According to a dielectric-dependent hybrid with spin–orbit coupling, β-Ga2O3/β-Al0.5In0.25Ga1.25O3 on β-Ga2O3(−201) has an electron barrier from β-Ga2O3 into β-Al0.5In0.25Ga1.25O3 of 0.281 eV, a computed band gap of β-Ga2O3 of 5.050 eV and a computed band gap of β-Al0.5In0.25Ga1.25O3 of 5.183 eV.
According to HSE06 with spin–orbit coupling, the junction between Si0.46875Ge0.53125 and germanium, coherently strained to (110)-oriented Ge has an electron barrier from Si0.46875Ge0.53125 into Ge of 0.116 eV, a hole barrier from Si0.46875Ge0.53125 into Ge of -0.298 eV, a computed band gap of Si0.46875Ge0.53125 of 0.897 eV and a computed band gap of Ge of 0.716 eV.
At the a dielectric-dependent hybrid with spin–orbit coupling level, NaNb0.25Sb0.75O3/NaTa0.5Sb0.5O3 on NaNb0.25Sb0.75O3(001) (remark: this method failed a lab check: barrier for electrons) shows an electron barrier from NaNb0.25Sb0.75O3 into NaTa0.5Sb0.5O3 of 0.885 eV.
At the a dielectric-dependent hybrid with spin–orbit coupling level, the junction between lead hafnate and barium stannate, coherently strained to (001)-oriented SrHfO3 (remark: this method failed a lab check: barrier for electrons) shows an electron barrier from PbHfO3 into BaSnO3 of -1.572 eV.
According to HSE06 with spin–orbit coupling, the junction between gallium nitride and In0.0625Al0.9375N, coherently strained to (0001)-oriented Al0.4375Ga0.5625N has an electron barrier from GaN into In0.0625Al0.9375N of 0.957 eV, a computed band gap of GaN of 3.282 eV and a computed band gap of In0.0625Al0.9375N of 4.910 eV.
At the a dielectric-dependent hybrid with spin–orbit coupling level, the junction between β-Al0.75Ga1.25O3 and β-Al0.25In0.25Ga1.5O3, coherently strained to (010)-oriented β-Al0.75Ga1.25O3 shows an electron barrier from β-Al0.75Ga1.25O3 into β-Al0.25In0.25Ga1.5O3 of -0.848 eV, a computed band gap of β-Al0.75Ga1.25O3 of 5.973 eV and a computed band gap of β-Al0.25In0.25Ga1.5O3 of 5.085 eV.
At the HSE06 with spin–orbit coupling level, the junction between Zn0.375Cd0.375Mg0.25Se and Cd0.625Mg0.375S0.5Se0.5, coherently strained to (110)-oriented InP shows an electron barrier from Zn0.375Cd0.375Mg0.25Se into Cd0.625Mg0.375S0.5Se0.5 of -0.063 eV, a hole barrier from Zn0.375Cd0.375Mg0.25Se into Cd0.625Mg0.375S0.5Se0.5 of 0.310 eV, a computed band gap of Zn0.375Cd0.375Mg0.25Se of 2.127 eV and a computed band gap of Cd0.625Mg0.375S0.5Se0.5 of 2.374 eV.
At the HSE06 with spin–orbit coupling level, the junction between Mg0.1875Cd0.125Zn0.6875O and zinc oxide, coherently strained to (10−10)-oriented ZnO shows an electron barrier from Mg0.1875Cd0.125Zn0.6875O into ZnO of 0.079 eV, a computed band gap of Mg0.1875Cd0.125Zn0.6875O of 2.528 eV and a computed band gap of ZnO of 2.471 eV.
At the HSE06 with spin–orbit coupling level, the junction between In0.1875Al0.8125As and In0.625Ga0.375P, coherently strained to (110)-oriented GaAs shows an electron barrier from In0.1875Al0.8125As into In0.625Ga0.375P of -0.082 eV, a hole barrier from In0.1875Al0.8125As into In0.625Ga0.375P of 0.063 eV, a computed band gap of In0.1875Al0.8125As of 1.779 eV and a computed band gap of In0.625Ga0.375P of 1.761 eV.
According to HSE06 with spin–orbit coupling, the junction between Si0.4375Ge0.4375Sn0.125 and germanium, coherently strained to (001)-oriented Ge has an electron barrier from Si0.4375Ge0.4375Sn0.125 into Ge of 0.090 eV, a hole barrier from Si0.4375Ge0.4375Sn0.125 into Ge of -0.144 eV, a computed band gap of Si0.4375Ge0.4375Sn0.125 of 0.770 eV and a computed band gap of Ge of 0.716 eV.
According to HSE06 with spin–orbit coupling, the junction between ZnSe0.5625Te0.4375 and In0.5625Al0.4375As0.5625P0.4375, coherently strained to (110)-oriented In0.375Ga0.625As (remark: this method failed a lab check: barrier for electrons) has an electron barrier from ZnSe0.5625Te0.4375 into In0.5625Al0.4375As0.5625P0.4375 of -0.164 eV.
According to a dielectric-dependent hybrid with spin–orbit coupling, the junction between Sr0.5Pb0.5SnO3 and BiSc0.5Y0.5O3, coherently strained to (001)-oriented BiSc0.5Y0.5O3 (remark: this method failed a lab check: barrier for electrons) has an electron barrier from Sr0.5Pb0.5SnO3 into BiSc0.5Y0.5O3 of 0.841 eV.
According to HSE06 with spin–orbit coupling, the junction between In0.0625Ga0.9375Sb and aluminum antimonide, coherently strained to (001)-oriented InAs0.8125Sb0.1875 has an electron barrier from In0.0625Ga0.9375Sb into AlSb of 0.628 eV, a hole barrier from In0.0625Ga0.9375Sb into AlSb of 0.496 eV, a computed band gap of In0.0625Ga0.9375Sb of 0.412 eV and a computed band gap of AlSb of 1.536 eV.
At the HSE06 with spin–orbit coupling level, the junction between MgS0.3125Te0.6875 and gallium antimonide, coherently strained to (110)-oriented GaSb (remark: this method failed a lab check: barrier for electrons) shows an electron barrier from MgS0.3125Te0.6875 into GaSb of -0.472 eV.
At the HSE06 with spin–orbit coupling level, the junction between In0.625Al0.375As0.6875P0.3125 and In0.8125Ga0.1875P, coherently strained to (001)-oriented InP shows an electron barrier from In0.625Al0.375As0.6875P0.3125 into In0.8125Ga0.1875P of -0.120 eV, a hole barrier from In0.625Al0.375As0.6875P0.3125 into In0.8125Ga0.1875P of 0.083 eV, a computed band gap of In0.625Al0.375As0.6875P0.3125 of 1.405 eV and a computed band gap of In0.8125Ga0.1875P of 1.368 eV.
According to HSE06 with spin–orbit coupling, In0.8125Al0.1875As/AlSb on GaSb(110) has an electron barrier from In0.8125Al0.1875As into AlSb of 1.254 eV, a hole barrier from In0.8125Al0.1875As into AlSb of -0.300 eV, a computed band gap of In0.8125Al0.1875As of 0.479 eV and a computed band gap of AlSb of 1.433 eV.